Simulation summary

Calculations on Li2PtH4 in I4/mmm, no. 139 with DFT-PBE yield a bulk modulus of 30 GPa.